## IrRh5Ti2 (Pbam)
r2SCAN results
quadrupole coupling size (Ir): 139 MHz
highest NQR line (Ir): 69.9 MHz

## Bi2HgNpO8 (Cmmm)
r2SCAN results
quadrupole coupling size (Hg): 433 MHz
highest NQR line (Hg): 222 MHz

## AuCr2V3 (P4/mmm)
r2SCAN results
quadrupole coupling size (Au): 215 MHz
highest NQR line (Au): 107 MHz

## Ga4AuAg3La2 (P-4m2)
r2SCAN results
quadrupole coupling size (Au): 68.6 MHz
highest NQR line (Au): 34.3 MHz

## Rb2HgZrCl6 (R-3)
r2SCAN+rVV10 results
quadrupole coupling size (Hg): 78.7 MHz
highest NQR line (Hg): 39.4 MHz

## HgLiI (Cmcm)
r2SCAN+rVV10 results
quadrupole coupling size (Hg): 117 MHz
highest NQR line (Hg): 65.8 MHz

## IrCoTi2Y (I4mm)
r2SCAN results
quadrupole coupling size (Ir): 191 MHz
highest NQR line (Ir): 95.3 MHz

## In3Au2Sc3 (P-62m)
r2SCAN results
quadrupole coupling size (Au): 97.5 MHz
highest NQR line (Au): 48.8 MHz

## InZn2AuLa (I-4m2)
r2SCAN results
quadrupole coupling size (Au): 125 MHz
highest NQR line (Au): 62.7 MHz
field gradient's asymmetry (Zn): 0.36

## PtCoTi2 (P4/mmm)
r2SCAN results
quadrupole coupling size (Co): 1.70 MHz
highest NQR line (Co): 0.364 MHz
field gradient Vzz (Pt): -7.96 ×10²¹ V/m²
field gradient's asymmetry (Pt): 0.00

## PdIrLaP2 (P4/nmm)
r2SCAN results
quadrupole coupling size (Ir): 145 MHz
highest NQR line (Ir): 72.5 MHz

## Zn5Au2Co (I4/mmm)
r2SCAN results
quadrupole coupling size (Au): 62.4 MHz
highest NQR line (Au): 31.2 MHz

## IrCrSe4 (P21/c)
r2SCAN results
quadrupole coupling size (Ir): 102 MHz
highest NQR line (Ir): 53.1 MHz

## IrBaSi2 (R-3m)
r2SCAN results
quadrupole coupling size (Ir): 493 MHz
highest NQR line (Ir): 247 MHz

## BaLa2Ru (R-3m)
r2SCAN results
quadrupole coupling size (La): 18.8 MHz
highest NQR line (La): 4.03 MHz
field gradient Vzz (Ru): -3.85 ×10²¹ V/m²
quadrupole coupling size (Ru): 42.8 MHz
highest NQR line (Ru): 12.8 MHz

## NiRh4Ir (Cmc21)
r2SCAN results
quadrupole coupling size (Ir): 52.9 MHz
highest NQR line (Ir): 29.7 MHz

## InHg2RbF8 (P-1)
r2SCAN results
quadrupole coupling size (Hg): 310 MHz
highest NQR line (Hg): 174 MHz

## La3InGe (Fmmm)
r2SCAN results
quadrupole coupling size (Ge): 42.2 MHz
highest NQR line (Ge): 7.02 MHz

## Al2Au4Ca (I4/mmm)
r2SCAN results
quadrupole coupling size (Au): 214 MHz
highest NQR line (Au): 109 MHz

## Zn2AuCu (I-4m2)
r2SCAN results
quadrupole coupling size (Au): 187 MHz
highest NQR line (Au): 93.3 MHz

## AuAgPdCa (I-4m2)
r2SCAN results
quadrupole coupling size (Au): 250 MHz
highest NQR line (Au): 125 MHz

## CaNi2O10P2 (Fddd)
r2SCAN+U results
quadrupole coupling size (Ni): 48.0 MHz
highest NQR line (Ni): 24.2 MHz
field gradient Vzz (P): 0.75 ×10²¹ V/m²
field gradient's asymmetry (P): 0.48

## Ga6IrSr2 (P-3m1)
r2SCAN results
quadrupole coupling size (Ir): 151 MHz
highest NQR line (Ir): 75.4 MHz

## NiLa2Ba (R3m)
r2SCAN results
quadrupole coupling size (Ni): 4.59 MHz
highest NQR line (Ni): 2.30 MHz